Computed values

DFT-r2SCAN predicts that tetragonal BaPd$_2$PbAs (I4/mmm, no. 139) has a G of 30 GPa and a modulus of elasticity in tension of 79 GPa. DFT-r2SCAN predicts that the (131) surface of ZrSn2 (Fddd) has an E$_{ad}$ (intact N$_2$, r2SCAN) of -1.02 eV. DFT-r2SCAN gives rhombohedral CdAl$_4$As$_3$PSe (R3m, no. 160) a density of 3.95 g/cm3, a ΔE vs. competing phases of 19 meV/atom and an energy of cohesion of 3.65 eV atom⁻¹. DFT-r2SCAN predicts that monoclinic Li$_3$TlCl$_6$ (C2/m, no. 12) has a G of 12 GPa and a modulus of elasticity in tension of 30 GPa. DFT-PBEsol gives trigonal YMgNi$_2$Si$_2$ (P-3m1, no. 164) a total magnetic moment per atom of 0.0 μ_B/atom. r2SCANh predicts that trigonal Sr$_8$Pt$_7$GeTe$_8$O$_{48}$ (P312, no. 149) has a total magnetic moment per atom of 0.0 μ_B/atom. r2SCAN+rVV10 gives a (001) slab of tetragonal CsMg$_4$P$_3$ (P4/mmm, no. 123) (atoms: as cut, against: water) a semilocal IP of 1.68 eV and a semilocal EA of 0.00 eV. DFT-r2SCAN gives tetragonal Y$_3$Ge$_2$ (P4/mbm, no. 127) a density of 5.59 g/cm3, a ΔE vs. competing phases of 80 meV/atom, an energy of cohesion of 4.91 eV atom⁻¹ and a density of states at the Fermi energy of 0.55 per eV per atom. r2SCAN+rVV10 predicts that the neutral point defect Vac$_\text{Se}$ in rhombohedral HgCdTeSe (R3m, no. 160) (Se-rich limit) has a formation energy E$_f$ of 2.0 eV. DFT-HSE06 predicts that rhombohedral KNa$_2$GdI$_6$ (R3, no. 146) has a computed smallest direct gap of 4.21 eV and a computed SOC-corrected band gap of 3.75 eV. DFT-r2SCAN gives tetragonal CaMnGe (P4/nmm, no. 129) a total magnetic moment per atom of 0.0 μ_B/atom. DFT-PBEsol gives W2C (Pbcn) a density of 17.09 g/cm3, a ΔE vs. competing phases of 66 meV/atom and a density of states at the Fermi energy of 0.47 per eV per atom. As measured, W2C (phase not stated) has a density of 17.2 g/cm³ (298 K).